Calculated properties

crystal & space group & case & method & volume [Å³/atom] \\
\hline
TlMgAlI2Br4 & C2 & - & PET-OMAD-S+D3(BJ) (machine-learned potential) & 31 \\
B2NP & P3m1 & at a pressure of 4 GPa & HSE06 & 9 \\